Relaxed structures from a DFT study of these cases:
- a Si vacancy with added H near the interface of Si3N4 on Si(001)
- a Si vacancy near the interface of Si3N4 on Si(001)

They can include metastable forms and reference structures, such as a clean host or a free molecule. Learned potentials proposed many of the starting structures, and made any amorphous part.

A periodic cell (H19N72Si162, net moment 1 μB), relaxed in r2SCAN:
253
Lattice="11.5491 0 0 0 11.5491 0 0.5542 0.4135 28.1478" pbc="T T T"
N 6.864 3.535 0.028
Si 6.564 8.954 0.036
N 11.404 5.033 0.1
N 6.559 10.642 0.122
H 0.103 6 0.27
N 4.039 3.936 0.465
N 4.159 0.229 0.574
Si 9.717 0.462 0.793
Si 9.922 4.564 0.981
Si 9.723 8.475 0.962
Si 2.482 3.459 1.145
Si 5.642 3.799 1.212
Si 2.551 11.519 1.234
Si 2.82 7.72 1.325
Si 5.648 11.415 1.41
Si 5.217 7.832 1.542
Si 9.97 2.369 2.216
Si 2.13 5.66 2.345
Si 9.774 6.394 2.377
Si 5.889 5.807 2.508
Si 9.638 10.205 2.482
Si 5.997 1.915 2.575
Si 2.17 9.632 2.572
Si 2.271 1.802 2.704
Si 5.721 9.675 2.927
Si 8.041 2.155 3.723
Si 0.189 6.049 3.702
Si 0.205 2.14 3.787
Si 7.878 6.044 3.772
Si 0.106 9.873 3.766
Si 3.972 5.764 3.889
Si 7.831 9.838 3.95
Si 4.151 1.922 4.054
Si 3.845 9.723 4.219
Si 0.191 4.098 5.109
Si 7.936 4.07 5.117
Si 0.175 7.916 5.145
Si 0.172 0.213 5.191
Si 7.9 0.259 5.223
Si 7.858 7.877 5.244
Si 4.055 3.917 5.302
Si 3.957 7.69 5.322
Si 4.011 0.111 5.491
Si 9.837 4.042 6.515
Si 9.817 0.164 6.597
Si 2.071 4.016 6.564
Si 6.028 4.017 6.563
Si 2.029 7.832 6.618
Si 5.939 7.823 6.606
Si 9.816 7.845 6.555
Si 2.02 0.188 6.687
Si 6.018 0.17 6.681
Si 9.822 2.132 7.915
Si 9.827 5.928 7.935
Si 2.049 2.136 7.987
Si 5.984 2.128 7.979
Si 2.065 5.914 7.963
Si 5.979 5.913 7.967
Si 5.979 9.743 7.976
Si 2.076 9.754 7.977
Si 9.815 9.755 7.951
Si 4.018 2.132 9.297
Si 7.919 2.125 9.312
Si 11.696 2.129 9.35
Si 4.018 5.934 9.293
Si 7.907 5.919 9.313
Si 11.723 5.908 9.341
Si 7.894 9.724 9.34
Si 4.028 9.755 9.309
Si 11.724 9.727 9.354
Si 4.029 0.164 10.601
Si 7.904 0.166 10.61
Si 11.728 0.155 10.63
Si 4.01 4.043 10.687
Si 7.893 4.028 10.717
Si 11.73 4.034 10.746
Si 4.027 7.827 10.701
Si 7.891 7.798 10.728
Si 11.74 7.797 10.745
Si 5.961 0.196 11.932
Si 2.115 0.177 11.963
Si 5.928 4.05 12.047
Si 9.815 11.653 11.978
Si 2.124 4.049 12.106
Si 9.811 4.039 12.094
Si 2.128 7.804 12.123
Si 5.944 7.785 12.084
Si 9.81 7.767 12.104
Si 9.822 2.028 13.294
Si 5.883 2.092 13.331
Si 2.098 9.829 13.335
Si 6.027 9.822 13.253
Si 2.166 2.067 13.365
Si 9.819 9.745 13.367
Si 2.147 5.903 13.601
Si 5.891 5.879 13.554
Si 9.792 5.895 13.571
Si 7.862 2.002 14.545
Si 4.098 9.927 14.542
Si 11.77 2.009 14.642
Si 7.887 9.701 14.691
Si 11.747 9.71 14.744
Si 4.02 2.145 14.838
Si 7.816 5.827 14.919
Si 11.739 5.91 14.944
Si 4.042 5.887 15.106
Si 7.881 11.692 15.922
Si 4.136 8.156 15.976
Si 4.159 11.713 16.045
Si 11.463 11.674 15.971
Si 7.859 3.728 16.087
Si 11.703 3.82 16.091
Si 7.796 7.836 16.166
Si 11.86 7.905 16.251
Si 3.984 3.801 16.587
H 9.647 9.77 17.102
Si 9.794 3.177 17.297
Si 9.769 8.286 17.317
Si 9.678 0.709 17.361
Si 2.374 8.681 17.375
Si 6.063 11.664 17.43
Si 5.925 8.494 17.467
Si 6.16 3.206 17.652
Si 1.78 3.424 17.738
H 1.991 1.053 18.061
N 2.051 10.18 18.095
N 6.126 10.095 18.191
N 6.292 1.532 18.465
N 1.54 1.845 18.521
N 2.793 7.404 18.523
N 5.672 7.346 18.741
H 6.403 6.646 18.831
N 9.793 4.026 18.878
N 6.636 4.327 18.948
N 1.297 4.622 18.947
H 11.605 7.258 18.919
H 6.848 10.045 18.921
N 4.002 5.093 19.445
Si 4.182 6.826 19.399
Si 1.39 7.389 19.535
N 11.143 9.915 19.477
Si 9.952 11.164 19.473
Si 9.847 8.733 19.623
Si 1.317 10.181 19.635
Si 8.214 4.08 19.679
Si 11.318 4.298 19.773
Si 0.776 1.422 20.06
N 8.75 10.093 20.135
Si 6.42 1.687 20.23
Si 5.35 4.296 20.194
N 10.668 0.904 20.275
Si 2.444 4.94 20.279
H 10.035 1.671 20.475
N 1.696 8.803 20.52
N 7.822 2.631 20.623
N 5.098 2.697 20.696
N 0.491 2.98 20.672
N 1.637 11.576 20.712
N 1.745 6.392 20.833
H 4.011 10.245 20.861
N 9.29 7.777 20.986
N 8.379 5.067 21.09
H 6.11 8.636 21.08
N 4.174 7.184 21.18
N 10.94 5.11 21.284
N 5.997 0.567 21.514
Si 2.605 7.784 21.515
H 6.51 5.782 21.604
Si 8.345 9.222 21.602
N 5.77 5.094 21.672
Si 9.582 6.174 21.686
N 6.619 9.224 21.74
N 3.072 4.399 21.818
N 3.988 10.405 21.87
Si 8.289 3.609 22.002
Si 11.241 3.529 22.059
Si 4.876 1.797 22.157
Si 4.278 5.721 22.212
Si 2.64 11.485 22.177
Si 5.697 10.577 22.292
N 3.162 1.587 22.361
N 9.779 2.807 22.388
H 11.595 8.768 22.457
Si 2.498 3.121 22.834
H 11.019 11.581 22.794
N 11.311 7.988 23.04
N 2.423 8.096 23.109
N 0.814 3.059 23.223
N 8.965 9.553 23.231
N 9.282 6.436 23.421
N 7.982 3.823 23.716
N 5.436 2.04 23.814
Si 9.823 8.1 23.825
N 2.087 10.854 23.773
N 10.888 11.542 23.805
N 8.221 0.957 23.856
Si 9.101 2.429 23.907
N 4.216 5.961 23.92
Si 1.113 7.445 23.916
N 6.052 10.832 24.002
N 1.355 5.803 24.095
H 4.429 7.934 24.245
Si 9.228 11.094 24.174
Si 2.668 9.27 24.302
Si 6.586 0.891 24.44
N 3.081 3.539 24.373
H 0.59 5.297 24.53
Si 8.388 5.343 24.481
Si 2.822 5.214 24.745
N 4.3 8.838 24.691
Si 11.981 2.753 24.843
Si 0.802 11.551 24.758
N 7.038 6.313 24.89
Si 5.491 5.65 25.019
N 10.272 2.521 25.077
Si 4.464 2.805 25.065
N 1.41 8.447 25.315
Si 5.558 9.78 25.286
N 1.294 1.494 25.53
N 10.103 8.406 25.55
N 5.239 4.146 25.791
N 11.945 4.092 25.908
N 8.812 10.846 25.853
N 9.115 4.902 26.013
N 11.896 10.724 26.136
N 6.579 1.016 26.187
N 3.926 1.74 26.314
Si 10.303 3.736 26.251
N 6.986 8.847 26.284
Si 11.67 9.046 26.25
Si 8.825 9.232 26.35
Si 6.766 7.083 26.447
N 2.813 5.342 26.489
N 4.753 10.587 26.525
N 5.19 6.527 26.576
Si 2.307 1.722 26.936
Si 5.038 0.643 26.998
H 4.03 10.05 26.985
Si 8.004 11.944 27.028
Si 4.441 5.067 27.071
Si 1.417 4.581 27.162
H 10.249 3.268 27.634
Si 8.583 5.093 27.682
N 7.787 6.59 27.696
Si 12.002 11.082 27.814
N 9.034 1.333 27.903
N 2.056 3.184 27.941
H 2.989 8.313 28.043
N 11.609 9.256 28.02
N 2.041 11.887 27.992
H 7.76 2.981 28.118
H 8.386 7.319 28.073
N 8.848 9.006 28.061

A periodic cell (H19N72Si162, net moment 1 μB), relaxed in r2SCAN:
253
Lattice="11.5491 0 0 0 11.5491 0 0.5542 0.4135 28.1478" pbc="T T T"
N 6.864 3.533 0.03
Si 6.561 8.951 0.036
N 11.404 5.03 0.103
N 6.558 10.639 0.122
H 0.107 5.996 0.275
N 4.039 3.935 0.466
N 4.159 0.225 0.574
Si 9.717 0.46 0.79
Si 9.92 4.565 0.982
Si 9.72 8.473 0.963
Si 2.482 3.457 1.146
Si 5.642 3.799 1.213
Si 2.551 11.516 1.236
Si 2.821 7.72 1.328
Si 5.648 11.414 1.41
Si 5.216 7.833 1.544
Si 9.97 2.37 2.215
Si 2.132 5.66 2.348
Si 9.774 6.396 2.379
Si 5.89 5.807 2.509
Si 9.639 10.206 2.48
Si 5.997 1.916 2.575
Si 2.171 9.633 2.576
Si 2.274 1.802 2.706
Si 5.723 9.676 2.928
Si 8.042 2.159 3.724
Si 0.191 6.054 3.702
Si 0.206 2.144 3.785
Si 7.879 6.049 3.773
Si 0.107 9.878 3.765
Si 3.974 5.768 3.892
Si 7.833 9.844 3.95
Si 4.153 1.927 4.057
Si 3.849 9.729 4.221
Si 0.194 4.104 5.109
Si 7.939 4.076 5.118
Si 0.178 7.923 5.143
Si 0.175 0.219 5.191
Si 7.903 0.265 5.224
Si 7.862 7.884 5.244
Si 4.059 3.924 5.306
Si 3.96 7.696 5.324
Si 4.014 0.117 5.493
Si 9.842 4.05 6.515
Si 9.821 0.172 6.597
Si 2.073 4.025 6.566
Si 6.034 4.028 6.568
Si 2.031 7.842 6.617
Si 5.943 7.834 6.606
Si 9.821 7.854 6.554
Si 2.022 0.196 6.687
Si 6.023 0.18 6.683
Si 9.828 2.142 7.914
Si 9.834 5.94 7.933
Si 2.052 2.145 7.987
Si 5.991 2.138 7.981
Si 2.068 5.925 7.963
Si 5.986 5.929 7.971
Si 2.079 9.764 7.977
Si 5.984 9.754 7.977
Si 9.82 9.764 7.951
Si 4.022 2.146 9.296
Si 7.928 2.138 9.314
Si 7.92 5.939 9.315
Si 11.726 5.923 9.342
Si 4.021 5.95 9.292
Si 7.9 9.736 9.339
Si 4.032 9.769 9.308
Si 11.7 2.141 9.35
Si 11.729 9.739 9.355
Si 4.034 0.177 10.599
Si 7.911 0.177 10.611
Si 11.733 0.168 10.632
Si 7.901 4.047 10.713
Si 11.733 4.048 10.745
Si 4.014 4.059 10.682
Si 4.031 7.843 10.702
Si 7.907 7.818 10.735
Si 11.747 7.812 10.749
Si 5.968 0.208 11.928
Si 2.121 0.196 11.962
Si 5.936 4.065 12.037
Si 9.822 11.67 11.982
Si 2.128 4.068 12.1
Si 9.815 4.064 12.094
Si 2.133 7.823 12.129
Si 5.953 7.79 12.078
Si 9.827 7.799 12.121
Si 6.045 9.826 13.24
Si 5.89 2.11 13.318
Si 9.812 2.05 13.287
Si 2.109 9.853 13.339
Si 2.17 2.089 13.359
Si 9.845 9.781 13.397
Si 2.158 5.919 13.601
Si 5.893 5.886 13.551
Si 9.797 5.92 13.575
Si 7.858 2.018 14.547
Si 4.119 9.935 14.527
Si 11.761 2.081 14.618
Si 7.894 9.716 14.693
Si 4.031 2.182 14.818
Si 11.785 9.798 14.791
Si 7.815 5.832 14.915
Si 11.749 5.94 14.941
Si 4.046 5.864 15.113
Si 4.165 8.148 15.95
Si 7.877 11.704 15.922
Si 11.472 0.255 16.008
Si 4.207 11.745 15.988
Si 7.85 3.741 16.093
Si 11.698 3.861 16.092
Si 7.795 7.841 16.159
Si 11.852 7.941 16.245
Si 3.945 3.771 16.621
H 9.632 9.784 17.104
Si 9.788 3.197 17.293
Si 9.761 8.301 17.313
Si 9.652 0.742 17.367
Si 2.393 8.571 17.352
Si 6.065 11.666 17.427
Si 5.926 8.491 17.471
Si 6.148 3.206 17.651
H 2.268 10.966 17.71
Si 1.697 3.277 17.761
N 2.168 10.086 18.21
N 6.113 10.094 18.19
N 1.304 1.743 18.394
N 6.291 1.526 18.465
N 2.765 7.36 18.534
N 5.655 7.336 18.736
H 6.375 6.621 18.808
N 9.792 4.021 18.881
N 6.636 4.321 18.95
N 1.299 4.583 18.943
H 11.574 7.203 18.913
H 6.83 10.048 18.926
N 4.004 5.074 19.446
Si 4.174 6.8 19.406
N 11.141 9.914 19.431
Si 1.354 7.32 19.541
Si 9.935 11.166 19.467
Si 9.841 8.724 19.618
Si 8.216 4.07 19.68
Si 1.283 10.165 19.725
Si 11.325 4.259 19.778
Si 0.738 1.409 19.973
N 8.75 10.075 20.128
Si 6.418 1.678 20.23
Si 5.354 4.284 20.197
N 10.643 0.864 20.321
Si 2.442 4.894 20.268
N 1.647 8.745 20.516
H 10.02 1.62 20.581
N 7.818 2.623 20.626
N 5.098 2.687 20.698
N 0.488 2.945 20.687
N 1.622 11.568 20.719
N 1.741 6.345 20.839
H 4.008 10.25 20.853
N 9.297 7.764 20.982
N 8.377 5.056 21.093
H 6.11 8.629 21.072
N 4.16 7.168 21.177
N 10.938 5.084 21.288
N 5.995 0.555 21.514
Si 2.584 7.745 21.515
H 6.509 5.772 21.61
Si 8.344 9.21 21.6
N 5.768 5.086 21.674
Si 9.588 6.156 21.685
N 6.617 9.214 21.735
N 3.077 4.375 21.817
N 3.98 10.396 21.865
Si 8.287 3.598 22.005
Si 11.241 3.504 22.064
Si 4.874 1.787 22.158
Si 4.271 5.7 22.212
Si 2.634 11.482 22.177
Si 5.691 10.566 22.289
N 3.162 1.575 22.366
N 9.773 2.79 22.394
H 11.591 8.768 22.478
Si 2.492 3.105 22.836
H 11.011 11.602 22.794
N 11.305 7.977 23.044
N 2.411 8.088 23.103
N 0.811 3.049 23.236
N 8.962 9.543 23.229
N 9.279 6.426 23.42
N 7.979 3.815 23.719
N 5.436 2.033 23.814
Si 9.817 8.088 23.827
N 2.083 10.846 23.774
N 10.885 11.537 23.806
N 8.217 0.947 23.858
Si 9.095 2.42 23.913
N 4.21 5.951 23.918
Si 1.107 7.434 23.921
N 6.046 10.821 24
N 1.352 5.792 24.096
H 4.424 7.925 24.242
Si 9.226 11.086 24.173
Si 2.663 9.262 24.298
Si 6.582 0.88 24.439
N 3.078 3.529 24.375
H 0.585 5.282 24.522
Si 8.384 5.335 24.481
Si 2.819 5.202 24.746
N 4.294 8.83 24.686
Si 0.799 11.544 24.759
Si 11.975 2.743 24.852
N 7.034 6.307 24.889
Si 5.487 5.644 25.017
N 10.266 2.514 25.085
Si 4.463 2.798 25.066
N 1.407 8.439 25.316
Si 5.551 9.771 25.284
N 1.291 1.485 25.537
N 10.099 8.398 25.552
N 5.237 4.14 25.791
N 11.94 4.084 25.915
N 8.812 10.839 25.853
N 9.112 4.9 26.014
N 11.894 10.716 26.136
N 6.576 1.006 26.186
N 3.925 1.732 26.316
Si 10.297 3.732 26.255
N 6.982 8.842 26.285
Si 11.667 9.038 26.251
Si 6.762 7.078 26.446
Si 8.822 9.226 26.351
N 2.81 5.335 26.49
N 4.748 10.579 26.525
N 5.186 6.522 26.573
Si 2.306 1.716 26.939
Si 5.037 0.634 26.998
H 4.023 10.044 26.983
Si 8.002 11.939 27.027
Si 4.439 5.062 27.07
Si 1.415 4.575 27.165
H 10.238 3.268 27.64
Si 8.582 5.092 27.682
N 7.781 6.587 27.696
Si 12.001 11.077 27.814
N 9.032 1.329 27.901
N 2.056 3.18 27.944
H 2.988 8.315 28.047
N 11.606 9.25 28.021
N 2.04 11.881 27.995
H 7.76 2.979 28.12
H 8.38 7.317 28.072
N 8.845 9.002 28.062

A periodic cell (H19N72Si162, net moment 1 μB), relaxed in r2SCAN:
253
Lattice="11.5491 0 0 0 11.5491 0 0.5542 0.4135 28.1478" pbc="T T T"
N 6.846 3.539 0.019
Si 6.547 8.962 0.034
N 11.388 5.045 0.094
N 6.536 10.65 0.111
H 0.087 6.011 0.271
N 4.025 3.951 0.447
N 4.145 0.245 0.565
Si 9.703 0.464 0.791
Si 9.91 4.569 0.98
Si 9.713 8.476 0.953
Si 2.471 3.47 1.136
Si 5.627 3.806 1.204
Si 2.539 11.527 1.229
Si 2.821 7.721 1.331
Si 5.634 11.424 1.404
Si 5.216 7.834 1.546
Si 9.969 2.369 2.215
Si 2.133 5.661 2.352
Si 9.774 6.395 2.38
Si 5.891 5.805 2.509
Si 9.642 10.199 2.483
Si 5.993 1.92 2.569
Si 2.178 9.635 2.577
Si 2.273 1.808 2.699
Si 5.725 9.68 2.925
Si 8.042 2.146 3.721
Si 0.194 6.043 3.705
Si 0.209 2.134 3.786
Si 7.883 6.035 3.776
Si 0.114 9.864 3.77
Si 3.98 5.755 3.896
Si 7.837 9.827 3.955
Si 4.155 1.913 4.054
Si 3.858 9.711 4.229
Si 0.208 4.089 5.112
Si 7.953 4.058 5.119
Si 0.19 0.205 5.195
Si 7.915 0.249 5.227
Si 0.195 7.904 5.153
Si 4.074 3.906 5.307
Si 3.982 7.674 5.339
Si 7.873 7.863 5.254
Si 4.03 0.101 5.496
Si 9.859 4.027 6.516
Si 9.837 0.152 6.602
Si 2.092 3.999 6.569
Si 6.051 3.996 6.568
Si 2.052 7.809 6.632
Si 5.967 7.792 6.635
Si 9.839 7.827 6.563
Si 2.041 0.172 6.694
Si 6.04 0.154 6.691
Si 9.854 2.12 7.92
Si 9.864 5.906 7.943
Si 2.079 2.12 7.995
Si 6.019 2.113 7.991
Si 2.1 5.886 7.981
Si 6.024 5.87 8
Si 2.108 9.734 7.984
Si 6.014 9.725 7.99
Si 9.846 9.738 7.955
Si 4.052 2.114 9.307
Si 7.959 2.108 9.323
Si 4.054 5.888 9.319
Si 7.97 5.865 9.348
Si 4.062 9.731 9.318
Si 11.729 2.109 9.358
Si 0.208 5.872 9.359
Si 0.209 9.706 9.358
Si 7.935 9.701 9.352
Si 0.222 11.683 10.635
Si 4.074 11.693 10.604
Si 7.962 11.7 10.614
Si 4.052 3.999 10.733
Si 0.227 7.77 10.746
Si 4.074 7.795 10.705
Si 7.934 7.761 10.73
Si 0.225 3.997 10.778
Si 7.988 3.976 10.78
Si 6.019 0.184 11.917
Si 9.868 11.625 11.992
Si 2.161 11.716 11.964
Si 5.999 4.036 12.067
Si 9.85 7.713 12.105
Si 2.169 7.766 12.115
Si 5.993 7.761 12.092
Si 9.917 3.912 12.206
Si 2.151 3.99 12.158
Si 6.095 9.809 13.234
Si 6.016 2.075 13.322
Si 9.865 9.706 13.343
Si 2.157 9.805 13.304
Si 2.224 2.006 13.443
Si 10.028 1.875 13.473
Si 9.826 5.844 13.583
Si 2.176 5.88 13.611
Si 5.919 5.867 13.588
Si 4.165 9.947 14.485
Si 7.977 1.934 14.577
Si 11.79 9.676 14.648
Si 7.948 9.696 14.682
Si 4.157 2.179 14.781
Si 0.438 1.686 14.939
Si 7.854 5.794 14.942
Si 11.766 5.853 14.946
Si 4.039 5.904 15.142
Si 4.094 8.234 15.974
Si 8.072 11.644 15.985
Si 4.311 11.757 15.978
Si 7.885 3.679 16.094
Si 11.691 3.731 16.066
Si 7.786 7.836 16.147
Si 11.784 7.907 16.198
Si 3.979 3.758 16.599
H 3.142 11.76 16.897
H 9.68 9.795 17.148
Si 0.708 0.334 17.221
Si 9.801 3.107 17.325
Si 9.728 8.303 17.341
Si 2.204 8.781 17.257
Si 9.829 0.621 17.45
Si 5.907 8.53 17.443
Si 6.205 11.665 17.385
Si 6.162 3.198 17.64
Si 1.686 3.302 17.73
N 1.567 10.383 17.96
N 6.105 10.111 18.191
N 1.157 1.669 18.369
N 2.772 7.551 18.438
N 6.301 1.537 18.451
N 5.66 7.376 18.71
H 6.364 6.646 18.776
H 11.595 7.3 18.831
N 9.777 4.02 18.877
N 6.626 4.34 18.931
N 1.294 4.553 18.94
H 6.79 10.034 18.955
Si 4.155 6.895 19.345
N 3.978 5.16 19.397
Si 1.372 7.44 19.448
Si 9.789 11.177 19.581
Si 8.196 4.079 19.676
Si 9.712 8.734 19.665
N 10.992 9.915 19.667
Si 1.125 10.239 19.698
Si 11.293 4.289 19.765
Si 0.608 1.403 20.064
Si 6.389 1.7 20.209
Si 5.323 4.334 20.153
Si 2.43 4.979 20.227
N 8.582 10.069 20.17
N 10.531 0.878 20.438
N 1.729 8.866 20.4
H 9.912 1.662 20.621
N 7.79 2.636 20.63
N 5.068 2.73 20.665
N 0.438 2.964 20.666
N 1.723 6.448 20.743
N 1.545 11.611 20.723
H 3.963 10.31 20.842
N 9.182 7.761 21.012
N 8.354 5.064 21.091
N 4.141 7.238 21.135
H 5.985 8.598 21.175
N 10.925 5.124 21.27
N 5.949 0.583 21.495
Si 2.575 7.838 21.454
N 5.729 5.136 21.635
H 6.484 5.808 21.575
Si 8.233 9.196 21.646
Si 9.548 6.17 21.691
N 3.03 4.449 21.779
N 6.512 9.203 21.805
N 3.923 10.447 21.853
Si 8.248 3.615 22.008
Si 4.843 1.826 22.132
Si 11.209 3.545 22.054
Si 4.243 5.767 22.179
Si 2.586 11.531 22.172
N 3.125 1.627 22.329
Si 5.631 10.603 22.296
N 9.746 2.838 22.399
H 11.52 8.834 22.482
Si 2.466 3.162 22.802
H 10.964 11.623 22.788
N 11.258 8.006 23.007
N 2.363 8.147 23.045
N 0.788 3.086 23.213
N 8.903 9.546 23.248
N 9.269 6.425 23.43
N 7.939 3.827 23.724
N 8.189 0.97 23.85
N 5.403 2.062 23.793
Si 9.783 8.1 23.826
N 2.048 10.891 23.761
N 10.847 11.546 23.8
Si 9.071 2.442 23.913
N 4.187 5.998 23.892
Si 1.074 7.472 23.873
N 6.003 10.865 24
N 1.331 5.833 24.066
H 4.388 7.957 24.222
Si 9.188 11.1 24.172
N 3.058 3.572 24.341
Si 2.628 9.301 24.265
Si 6.552 0.916 24.433
H 0.566 5.329 24.507
Si 8.36 5.343 24.486
Si 2.796 5.244 24.725
N 4.258 8.867 24.656
Si 11.96 2.777 24.834
Si 0.761 11.574 24.753
N 7.016 6.327 24.879
Si 4.432 2.829 25.044
Si 5.462 5.678 24.997
N 10.252 2.536 25.073
N 1.376 8.472 25.271
Si 5.517 9.798 25.274
N 1.267 1.514 25.523
N 10.079 8.417 25.544
N 5.208 4.172 25.765
N 11.924 4.118 25.895
N 8.784 10.858 25.851
N 9.091 4.908 26.015
N 11.871 10.738 26.129
N 6.556 1.037 26.181
Si 10.286 3.749 26.25
Si 11.648 9.058 26.235
N 3.902 1.76 26.298
N 6.96 8.859 26.277
Si 8.8 9.243 26.345
Si 6.742 7.097 26.438
N 2.789 5.361 26.471
N 4.72 10.605 26.516
N 5.161 6.55 26.556
Si 2.285 1.736 26.93
Si 7.98 0.408 27.024
Si 5.015 0.662 26.988
H 4.005 10.069 26.99
Si 4.419 5.086 27.054
Si 1.398 4.597 27.152
H 10.245 3.276 27.631
Si 8.563 5.102 27.683
N 7.761 6.598 27.686
Si 11.985 11.088 27.809
N 9.017 1.337 27.903
N 2.039 3.201 27.931
H 2.988 8.313 28.05
N 11.596 9.258 28.005
N 2.025 11.898 27.986
H 7.748 2.987 28.115
H 8.354 7.327 28.071
N 8.831 9.014 28.056
